- AsHSr in R3m, (0001) plane strained biaxially by +1.5%: r²SCAN hole mass (harmonic mean over directions) 0.292 m_e, median energy of the optical transitions 4.627 eV, energy relative to the unstrained cell 2.197 meV/atom, mean in-plane stress, positive in tension 1.081 GPa
- O₅Ta₂ in P-1: r2SCAN+D3(BJ) (remark: doubtful) hole mass (harmonic mean over directions) 3.030 m_e
- C₅FeO₅ in C2/c: HSE06+D3 (remark: doubtful) hole mass (harmonic mean over directions) 6.812 m_e
- Cl₆CsIn₂La in R3: AM05 hole mass (harmonic mean over directions) 1.432 m_e
- Ba₂PbTe₃ in P-3m1: r²SCAN hole mass (harmonic mean over directions) 0.578 m_e, shear modulus (Hill average) 18.98 GPa, Young's modulus (Hill average) 48.03 GPa, elastic constant C11 57.57 GPa, elastic constant C12 17.27 GPa
- BeMgMn₂Te₄ in Cm, uniaxial [010] strain of +3%: r²SCAN hole mass (harmonic mean over directions) 0.806 m_e, largest spin moment on one atom 4.363 μB
- Bi2PbO5 in Cmc21: r²SCAN hole mass (harmonic mean over directions) 2.043 m_e, median energy of the optical transitions 6.066 eV
- AuC₂KN₂ in R-3m: r²SCAN (remark: doubtful: it relaxed to a cell whose proportions differ from the given one's by over 8%) hole mass (harmonic mean over directions) 2.975 m_e
- Br₄C₄S₃ in P-1: rVV10 (remark: doubtful) hole mass (harmonic mean over directions) 2.632 m_e
- Ca₂CN₂H₂ in P-3m1, constrained to the Sr₂CN₂H₂ lattice: PBEsol hole mass (harmonic mean over directions) 1.421 m_e, shear modulus (Hill average) 19.75 GPa, Young's modulus (Hill average) 46.57 GPa, elastic constant C11 46.99 GPa, elastic constant C12 9.03 GPa
- NiAs-type BaO: HLE16 hole mass (harmonic mean over directions) 1.171 m_e
- GeS₂ in P3₁21: WC hole mass (harmonic mean over directions) 0.880 m_e, elastic constant C11 33.19 GPa, elastic constant C12 28.11 GPa, elastic constant C13 7.97 GPa, elastic constant C33 98.18 GPa
- Cd₄PbSe₅ in Imm2, uniaxial [001] strain of -1.5%: TM hole mass (harmonic mean over directions) 2.685 m_e
- S₂SeZn₃ in P-4m2: GLLB-SC hole mass (harmonic mean over directions) 0.435 m_e
- ordered CuI₀.₇₅Cl₀.₂₅ in P-43m, (001) plane strained biaxially by -1%: optB88-vdW hole mass (harmonic mean over directions) 0.511 m_e
- MgO₃Ti in P4mm: LDA (remark: doubtful) hole mass (harmonic mean over directions) 1.329 m_e
- In₄S₄Sn in Pa-3: PBEsol hole mass (harmonic mean over directions) 0.482 m_e
- GeHgSe₄Sr in Ama2: r2SCAN+D3(BJ) hole mass (harmonic mean over directions) 0.595 m_e
- ordered In₀.₄Ga₀.₆As in Imm2: r²SCAN hole mass (harmonic mean over directions) 0.076 m_e
- CdGeS₄Tl₂ in I-42m: r²SCAN hole mass (harmonic mean over directions) 0.786 m_e, shear modulus (Hill average) 12.42 GPa, Young's modulus (Hill average) 33.04 GPa, elastic constant C11 50.52 GPa, elastic constant C12 18.89 GPa
- RbScSSe in R3m: PBEsol hole mass (harmonic mean over directions) 0.417 m_e, shear modulus (Hill average) 29.32 GPa, Young's modulus (Hill average) 72.96 GPa, elastic constant C11 87.64 GPa, elastic constant C12 25.31 GPa
- Hf2TiSiO8 in Cmm2: PBEsol hole mass (harmonic mean over directions) 2.265 m_e
- MgSe₄TeZn₄ in Imm2: PBEsol hole mass (harmonic mean over directions) 0.277 m_e
- Bi₂InLaO₆ in R3: r2SCAN+rVV10 (remark: doubtful) hole mass (harmonic mean over directions) 4.045 m_e